Simulation summary

Mg₃CaSe₄ (Pm3̄m) by PBEsol → longitudinal speed of sound in a polycrystal 5.274 km/s, transverse speed of sound in a polycrystal 3.123 km/s, elastic Debye temperature 369.4 K
CsRbPb2STe2 (Cm) by PBEsol → longitudinal speed of sound in a polycrystal 1.869 km/s, transverse speed of sound in a polycrystal 0.828 km/s, elastic Debye temperature 80.32 K
Mo₄NbTi (F4̄3m) by SevenNet-0 (machine-learned potential) → longitudinal speed of sound in a polycrystal 5.080 km/s, transverse speed of sound in a polycrystal 1.740 km/s, elastic Debye temperature 227.6 K
RuBa₂H₆ (Fm3̄m) by PET-OMAD-S (machine-learned potential) → longitudinal speed of sound in a polycrystal 3.694 km/s, transverse speed of sound in a polycrystal 1.991 km/s, elastic Debye temperature 274.8 K
CsKRb2Mg4Sb4 (I4mm) by PBEsol → longitudinal speed of sound in a polycrystal 3.193 km/s, transverse speed of sound in a polycrystal 1.863 km/s, elastic Debye temperature 191.1 K
Pt₂MgSi₂ (C2/m) by PBEsol → longitudinal speed of sound in a polycrystal 4.837 km/s, transverse speed of sound in a polycrystal 2.452 km/s, elastic Debye temperature 322.4 K
AlPtTa (F4̄3m) by SevenNet-0 (machine-learned potential) → longitudinal speed of sound in a polycrystal 4.233 km/s, transverse speed of sound in a polycrystal 1.601 km/s, elastic Debye temperature 203.9 K
AgCuLu₄La₂ (I4mm) by PBEsol → longitudinal speed of sound in a polycrystal 2.964 km/s, transverse speed of sound in a polycrystal 1.577 km/s, elastic Debye temperature 176.9 K
Ti5Pt3 (Im-3m) by PET-OMAD-S (machine-learned potential) → longitudinal speed of sound in a polycrystal 4.539 km/s, transverse speed of sound in a polycrystal 2.043 km/s, elastic Debye temperature 276.0 K
Mo₂Nb (Cmme) by PBEsol → longitudinal speed of sound in a polycrystal 6.170 km/s, transverse speed of sound in a polycrystal 3.164 km/s, elastic Debye temperature 418.8 K
Ga₃InNAs₃ (Cm) by PET-OMAD-S (machine-learned potential) → longitudinal speed of sound in a polycrystal 4.564 km/s, transverse speed of sound in a polycrystal 2.460 km/s, elastic Debye temperature 297.6 K
Cu₅Ti (F4̄3m) by EAM (force field) → longitudinal speed of sound in a polycrystal 4.707 km/s, transverse speed of sound in a polycrystal 2.498 km/s, elastic Debye temperature 352.3 K